{"compound": "initially bare TiN(100), after 11.2 exchanges per nm² of N for 2 O", "system": "one impact of a neutral 25 eV Ar atom, incident along the normal, on a line that passes 1.72 Å from O 0.4 Å above the top and 1.61 Å from O 0.2 Å above the top, slab at 0 K", "method": "r2SCAN molecular dynamics", "remark": "one trajectory, not a mean", "largest depth attained by Ar along the inward normal from the uppermost host atom (negative above it) [angstrom]": -0.54, "smallest projectile–O internuclear distance during the collision [angstrom]": 1.97, "smallest projectile–Ti internuclear distance during the collision [angstrom]": 1.63, "largest recoil energy imparted to any one titanium atom of the target [eV]": 8.46, "largest recoil energy imparted to any one nitrogen atom of the target [eV]": 0.56, "largest recoil energy imparted to any one oxygen atom of the target [eV]": 2.43}
{"compound": "4H-SiC", "space_group": "P6_3mc, hexagonal", "system": "complex formed by Al replacing Si and O replacing C, 4H polytype, charge 0, spin 1/2, on the hexagonal site of C and the quasi-cubic site of Si, about C1 symmetry, nucleus: C with 4 Si at 1.87 to 1.89 Å, 4.6 Å from the atom with the most spin", "method": "r2SCAN on HSE06 geometries", "integrated spin magnetization in the atom's Voronoi volume [electrons]": 0.018}
{"compound": "IrO2", "space_group": "P4_2/mnm, tetragonal", "system": "Fe in an interstitial position", "method": "RPBE on r2SCAN geometries", "remark": "not checked against measurements", "E_sol(Fe) vs. bulk Fe [eV]": 2.19}
{"compound": "bixbyite Sc2O3", "system": "Mo in an interstitial position", "method": "DFT-HSE06", "nearest-neighbour distance dNN of Mo (neighbour: O), charge +6 [angstrom]": 1.87, "nearest-neighbour distance dNN of Mo (neighbour: O), charge +5 [angstrom]": 1.86, "nearest-neighbour distance dNN of Mo (neighbour: O), charge +4 [angstrom]": 1.94, "nearest-neighbour distance dNN of Mo (neighbour: O), charge +3 [angstrom]": 2.07, "nearest-neighbour distance dNN of Mo (neighbour: O), charge +2 [angstrom]": 2.11, "nearest-neighbour distance dNN of Mo (neighbour: O), charge +1 [angstrom]": 2.16}
{"compound": "interstitial C near the interface of SiO2 on the polar faces of 4H-SiC (model 3)", "system": "5.4 Å into the 4H-SiC from interface 2, the C face, (000-1), of 4H-SiC against SiO2, bonded to 1 C + 2 Si at charge +2, bonded to 4 Si at charge -2", "method": "DFT-r2SCAN", "remark": "one site in one model; the same calculation in HSE06 missed its lab check", "effective correlation energy U_eff at charge state +1 [eV]": 0.69, "effective correlation energy U_eff at charge state 0 [eV]": 1.23}
{"compound": "reaction Sc(MeCp)3(g) + 3 SiH2I2(g) → ScSi(s) + 3 cyclo[C(CH2)CHCHCHCH](g) + 2 SiHI3(g) + 7/2 H2(g)", "method": "ωB97M(2) with measured sublimation enthalpies and rev-vdW-DF2's formation energy of the solid", "remark": "the same calculation in ωB97M-V missed its lab check", "change in enthalpy on reaction, ΔH, at 298 K [eV]": 5.43}
{"compound": "monoclinic HfO2", "system": "complex formed by Sr replacing Hf and the O vacancy, O site surrounded by 3 Hf atoms averaging 2.08 Å away, m_tot(q = 0) = 0 μB, m_tot(q = -1) = 1 μB", "method": "DFT-r2SCAN", "remark": "such values missed their lab check", "E(q = 0, Req of q = -1) − E(q = 0, Req of q = 0) [eV]": 1.25, "S (q = 0, from the q = -1 geometry)": 41, "effective phonon energy ħΩ in charge state 0, along the 0/-1 configuration coordinate [meV]": 25, "E(q = -1, Req of q = 0) − E(q = -1, Req of q = -1) [eV]": 1.25, "S (q = -1, from the q = 0 geometry)": 39, "effective phonon energy ħΩ in charge state -1, along the 0/-1 configuration coordinate [meV]": 27}
{"compound": "reaction AlCpCl2* → AlCpCl* + Cl* on Al-terminated NiAl(100)", "method": "RPBE//rev-vdW-DF2", "ETS − E(gas-phase reactant) [eV]": -1.37}
{"compound": "β-Si3N4", "space_group": "P63/m", "system": "C on Si's site next to Ti on Si's site, net spin 1 μB at charge +1 and 0 μB at charge 0, in a metastable form at charge +1", "method": "DD-r2SCAN", "(0/+1) donor level above the valence band [eV]": 0.65, "(0/+1) donor level below the conduction band [eV]": 6.30}
{"compound": "silicon on the hafnium site near the interface of o-Hf0.5Zr0.5O2(100) on a-SiO2", "system": "0.1 Å from interface 1 in a-SiO2, coordinated by 6 O", "method": "DFT-HSE06", "remark": "one site in one model; includes a wider rearrangement of the stack; not converged with the cell's size; this method missed its lab check", "CTL (0/-2) relative to the o-Hf0.5Zr0.5O2 VBM [eV]": 5.05, "thermodynamic (0/-2) charge-state transition level below the CB minimum of orthorhombic-phase Hf0.5Zr0.5O2 [eV]": 0.52, "(0/-2) charge transition level above the VBM of amorphous SiO2 [eV]": 5.61, "trap depth below the conduction band of amorphous SiO2, 0/-2 transition [eV]": 1.86}
{"compound": "free-standing 4-cation-layer (0001) slab of hexagonal P-3m1 La2O3", "system": "3 NH3 adsorbed per side per 53 Å², (2×2) surface unit cell, indices of the 3.9 × 3.9 × 6.1 Å bulk cell", "method": "r2SCAN on r2SCAN+rVV10 geometries", "remark": "not checked against measurements", "surface formation energy (mean of both faces, relative to the crystal and free NH3 at 0 K) [J/m²]": 0.34, "film energy relative to the bulk hexagonal (P-3m1) phase and free NH3 molecules at 0 K [meV per cation]": 141.9, "mean NH3 uptake energy per molecule, relative to the adsorbate-free film (negative if downhill) [eV]": -0.501}
{"compound": "elementary step BHF* + * → BF* + H* on Ir(100)", "method": "optB88-vdW//rev-vdW-DF2", "remark": "the same calculation in rev-vdW-DF2 missed its lab check; the saddle is mainly another motion than the bond's breaking", "activation barrier relative to the adsorbed reactant [eV]": 0.01}